First-principles data

When W substituting for Sc in Sc2NO (R-3m) (1 in 26) is calculated with r²SCAN, the N(E) within ~0.4 eV of E_F is 0.256 states/eV per atom.
When orthorhombic PtAuGa2 (Pmc2_1, #26) is calculated with GGA-PBEsol, the N(E) within ~0.4 eV of E_F is 0.272 states/eV per atom, the G_Hill is 42.46 GPa, the E_VRH is 115.2 GPa, the ν_H is 0.356, the v_L (polycrystal) is 3.764 km/s and the polycrystalline transverse sound velocity is 1.779 km/s.